Simulation summary

With DFT (r2SCAN), we obtain for a (100)-oriented surface of CrRu3 (Imm2) (5.3 Å thick) (remark: doubtful: a missing or small moment may come from starting with too little spin, or none) a γ_surf of 3.28 J m⁻². With hybrid DFT (HSE06), we obtain for a Co atom occupying a Li lattice site (Co_Li) (site 1 of 2) in Li2BeSiTe4 (I-4) (1 out of 8) (remark: doubtful: it includes the strain energy of another functional's geometry) a substitution energy E_sub of 1.73 eV. With DFT (r2SCAN), we obtain for a neutral S vacancy (site 2 of 8) in MgHg4Zn3S8 (P3m1) (48-atom cell) an average nearest-neighbor outward relaxation at the defect site of -0.272 Å and a maximum change in position of a host atom of 1.155 Å. Calculations on a (100) slab of Sr2IrO3 (approximately 7 Å thick, indexed in the ordered unit cell, with Cu on the outermost Ir sites) with optB88-vdW yield a theoretical E_gap of 0.00 eV. Calculations on a N atom occupying a S lattice site (N_S) (next to 2 Mo and 1 W) in a sheet of WMoS2Se2 (1 out of 12) with DFT-PBEsol yield a substitution energy E_sub of 1.84 eV. With LC-ωPBE, we obtain for Cl substituting for F (site 4 of 5) in NaZr2VF11 (C2/m) (1 in 22) (remark: doubtful) a theoretical largest energy gap near the Fermi level of 8.800 eV. Calculations on a vanadium atom occupying a Mo lattice site (site 4 of 4) in W5Mo7 (P2/m) (1 out of 14) with HSE12 yield a density of states within about 0.4 eV of the Fermi energy of 0.338 states/eV per atom. With v2-sregTM, we obtain for a (110)-oriented surface of NbWO4 (I41md) (9.8 Å thick) a work function Φ of 5.05 eV. Calculations on Pt8Au (I4/mmm) with r²SCAN+SOC yield a density of states within about 0.4 eV of the Fermi energy of 1.272 states/eV per atom. Calculations on Co4IrPtCu4Al6 (Fmm2) with PET-OMat-S (machine-learned potential) yield a GH of 54.83 GPa, a Hill-averaged Young's modulus of 148.0 GPa, a frequency of the highest optical mode at Γ in the computed cell of 364.5 cm⁻¹, a Co2PtCu2Al3–Co2IrCu2Al3 mixing energy (Pmm2 endmembers as reference) of 1.334 meV atom⁻¹, a Voigt-Reuss-Hill Poisson ratio ν_VRH of 0.350 and a longitudinal sound speed in the polycrystalline material of 5.257 km s⁻¹. Calculations on a (110)-oriented surface of V4Fe5Ga (P4/mmm) (6.0 Å thick) with MS-PBEl (remark: doubtful) yield a density of states within about 0.2 eV of the Fermi energy of 0.762 states/eV per atom, a spin polarization near the Fermi level of -30.58 % and a highest spin moment of any atom of 1.591 Bohr magnetons. With r²SCAN+D3(BJ), we obtain for the neutral Te self-interstitial (Te_i) in Mo3S3Se2Te (P3m1) (36-atom supercell) a maximum change in position of a host atom of 3.449 Å. Calculations on a neutral Sc-site vacancy (V_Sc) in Y3ScO (Pm-3m) (35-atom supercell) with DFT (r2SCAN) yield a density of states within about 0.4 eV of the Fermi energy of 1.135 states/eV per atom. With DFT-PBEsol, we obtain for Ag6Cu (Immm) a density of states within about 0.4 eV of the Fermi energy of 0.262 states/eV per atom, a GH of 34.31 GPa, a Hill-averaged Young's modulus of 94.24 GPa, a Voigt-Reuss-Hill Poisson ratio ν_VRH of 0.373, a longitudinal sound speed in the polycrystalline material of 4.009 km s⁻¹ and a polycrystalline transverse sound velocity of 1.802 km s⁻¹. With hybrid DFT (HSE06), we obtain for a neutral Ti-site vacancy (V_Ti) in Ti2FeRh5B2 (P4/mbm) (40-atom supercell, elemental reference states) (remark: doubtful: it includes the strain energy of another functional's geometry) a formation energy of 2.84 eV. With HISS, we obtain for a (100)-oriented surface of KPbF2Br (Cmcm) (11.9 Å thick) a theoretical smallest valence-to-conduction band gap at the same k-point of 5.479 eV. Calculations on a (001)-oriented surface of MnSi2 (I4/mmm) (11.0 Å thick) with DFT (r2SCAN) yield a density of states within about 0.2 eV of the Fermi energy of 0.428 states/eV per atom, a spin polarization near the Fermi level of -37.87 % and a highest spin moment of any atom of 2.393 Bohr magnetons. Calculations on AlIn4NAs3Sb (Cm) with hybrid DFT (HSE06) yield a theoretical E_gap of 0.00 eV. Calculations on NbW2Mo2S10 (Cm) with HSE06+D3(BJ) yield a theoretical E_gap of 0.00 eV. With PBEsol+DMFT, we obtain for VWRu (P4/nmm) a largest long-lived d-shell local moment in the paramagnetic state of 0.122 Bohr magnetons, a maximum instantaneous local moment of a d shell of 1.773 Bohr magnetons and a quasiparticle mass enhancement 1/Z of 1.175. With DFT (r2SCAN), we obtain for an In atom occupying a Ti lattice site (In_Ti) in CsCl-type TiRu (1 out of 16) a lattice parameter a of 3.076 Å, a mean distance between the dopant and its 8 nearest neighbours of 2.732 Å and a ΔV_atom/V_atom of 0.877 %. Calculations on a (010)-oriented surface of TiIr5 (Cmmm) (11.6 Å thick) with hybrid DFT (HSE06) yield a density of states within about 0.2 eV of the Fermi energy of 0.758 states/eV per atom. Calculations on a (100)-oriented surface of Ga5PAs2Sb2 (I-4m2) (8.2 Å thick) with hybrid DFT (HSE06) yield an ionization energy of 5.04 eV. With DFT (r2SCAN), we obtain for Al substituting for Mo in scheelite-type SrMoO4 (I41/a) (1 in 4) a lattice parameter a of 5.409 Å, a length of lattice vector c of 12.03 Å, a mean distance between the dopant and its 4 nearest neighbours of 1.763 Å and a ΔV_atom/V_atom of -0.031 %. With DFT (r2SCAN), we obtain for In5N3As2 (R-3m) a lattice parameter a of 3.509 Å, a length of lattice vector c of 46.36 Å, a crystal density of 7.717 g/cm^3, a mean distance to the closest neighbouring atom of 2.500 Å and a minimum nearest-neighbour distance of 2.386 Å. With DFT (r2SCAN), we obtain for the (100) surface of Au2InSn (Pmmn) (8.5 Å film) a mean distance to the closest neighbouring atom of 2.792 Å, a distance between the top and bottom atomic planes of the slab of 6.710 Å and a minimum nearest-neighbour distance of 2.756 Å. Calculations on MnFe3Ni8 (C2) with DFT-PBEsol yield a lattice parameter a of 4.930 Å, a lattice parameter b of 4.931 Å and a length of lattice vector c of 10.95 Å. Calculations on a (110)-oriented surface of Cd2SSe (I41/amd) (3.9 Å thick) with HISS (remark: doubtful: this k-mesh is coarse for a metal) yield an E_vac − E_CBM of 3.97 eV. With DFT (r2SCAN), we obtain for SiC (P3m1) a median photon energy hν for optical transitions of 8.001 eV. Calculations on a Cu atom occupying a Co lattice site (Cu_Co) in Co2ZnGe (P4/mmm) (1 out of 16) with DFT-PBEsol yield a substitution energy E_sub of 0.68 eV. Calculations on a (110) slab of Ta5W4Ru (thickness ~9 Å, Co replacing the outermost Ru atoms) with HSEsol yield a theoretical E_gap of 0.00 eV. Calculations on a La atom occupying a Sr lattice site (La_Sr) in SrCuBi (P4/nmm) (1 out of 8) with r²SCAN-L (remark: doubtful: it includes the strain energy of another functional's geometry) yield a substitution energy E_sub of -0.12 eV.